First-principles data

CaGa2SiP3N [Cm] / PBEsol / K<sub>0</sub> 78 GPa
SnCuIrHf [#119] / PET-OMAD-S (machine-learned potential) (remark: doubtful: the cell is unstable against strain in DFT) / K<sub>0</sub> 168 GPa
PtCo<sub>4</sub>Ti [#216] / PBEsol / K<sub>0</sub> 229 GPa
GaKH [#166] / PBEsol / K<sub>0</sub> 21 GPa